Simulation summary

compound; space group; system; functional; remark; electron effective mass m* [m0]
Zn3InAlSe6; R3; (0001)-plane biaxial strain: +3%; r2SCAN+D3(BJ); -; 0.16
CsPbSb; P63mc; -; TPSS; -; 0.22
Au2HgSiSe4; Pmn21; -; PBEsol; -; 0.22
BaSrAs2O6; Cm; -; r2SCAN; -; 0.37
C20F14N4; P-1; at 3 GPa; r2SCAN+D3(BJ); doubtful; 3.19
Li2MnSiSe4; I-42m; (001)-plane biaxial strain: +0.75%; MS2; -; 1.76
C6H4BrN3; Fdd2; -; HSE06+D3(BJ); -; 1.90
SrAuO2; C2/m; -1% axial strain in the [010] direction; r2SCAN; -; 0.54
HgInBr4; P-1; -; HSE06+D3(BJ); -; 0.82
delafossite CuGaO2; R-3m; -; AM05; -; 0.44
Cs2PbZn2S4; C2/m; +0.8% biaxial strain in the (001) plane; r2SCAN-L; -; 0.53
WS2; P-6m2; under an applied pressure of 4.5 GPa; mTASK; -; 0.58